DFT results

Formula & Space group & System & Theory & Remark & Result \\
\hline
V5Mo4Rh & P4/mmm & (101) surface, 5.9 Å film & r2SCAN+SOC & - & surface energy per unit area 3.16 J/m^2 \\
orthorhombic In$_2$Ga$_4$AlSb$_7$ & Imm2 & Sb-site Sn (next to 1 Ga and 3 In), substitution level 1/14 & DFT-r2SCAN & - & substitution energy E$_{sub}$ 0.83 eV \\
tetragonal La$_2$CuZn$_4$Al$_3$ & P$\bar{4}$m2 & neutral Al-on-La antisite, 30 atoms per supercell, pure elements as reference & MACE-MPA-0 (machine-learned potential) & - & defect formation enthalpy ΔH$_f$ 3.24 eV \\
cubic MnSb$_2$ (manganese diantimonide) & Pa$\bar{3}$ & (111) surface, 11.2 Å slab & DFT-r2SCAN & - & theoretical E$_{gap}$ 0.00 eV \\
rhombohedral RuPtAl$_4$ & R$\bar{3}$m & - & r2SCAN-L & - & near-Fermi-level density of states (DOS, window half-width ≈ 0.2 eV) 0.475 states/eV per atom \\
monoclinic Cu$_2$HgSnS$_3$Te & Cm & S-site Se (site 2 of 2), substitution level 1/12 & DFT-HSE06 & - & near-Fermi-level density of states (DOS, window half-width ≈ 0.4 eV) 0.017 states/eV per atom \\
orthorhombic Ti$_4$Hf$_2$Ir$_4$Co$_2$AlGa$_3$ & Fmm2 & - & PET-OMat-S (machine-learned potential) & - & enthalpy of formation -0.62 eV per atom \\
(11$\bar{2}$0)-oriented rhombohedral InAl$_3$P$_2$As$_2$ surface & R3m & 4.0 Å slab & DFT-PBEsol & - & E$_{vac}$ − E$_{CBM}$ 3.78 eV \\
orthorhombic Ca$_5$Zn$_3$ & Fmmm & Zn-site Ga (site 2 of 3), substitution level 1/12 & r2SCAN+SOC & doubtful: it includes the strain energy of another functional's geometry & substitution energy E$_{sub}$ -0.53 eV \\
trigonal Mg$_3$Y$_3$PdGa$_2$ & P31m & neutral Mg-on-Ga antisite, 27 atoms per supercell, pure elements as reference & DFT-PBEsol & - & defect formation enthalpy ΔH$_f$ 1.90 eV \\
monoclinic Pb$_4$Cd$_2$TeSe$_5$ & C2 & - & DFT-r2SCAN & - & ΔH$_{mix}$ relative to Pb$_2$CdSe$_3$ (Immm) and Pb$_2$CdTe$_3$ (Immm) 7.370 meV atom⁻¹ \\
YCr2O6 & P-31m & - & DFT-PBEsol & - & enthalpy of formation -2.38 eV per atom \\
tetragonal Mg$_2$YSnN & P4/mmm & neutral Y vacancy, 30 atoms per supercell, pure elements as reference & DFT-HSE06 & doubtful: it includes the strain energy of another functional's geometry & defect formation enthalpy ΔH$_f$ 5.01 eV \\
(010)-oriented orthorhombic Au$_3$Cu$_2$In surface & Cmmm & 12.9 Å slab & DFT-HSE06 & - & electron work function 4.52 eV \\
(10$\bar{1}$0)-oriented hexagonal Mg$_2$RhAl$_3$ surface & P6$_3$/mmc & 13.6 Å slab & PET-OMat-S (machine-learned potential) & - & surface energy per unit area 0.86 J/m^2 \\
hexagonal Nb$_2$Co$_3$Al & P6$_3$/mmc & - & MACE-MPA-0 (machine-learned potential) & - & bulk modulus B 199 GPa \\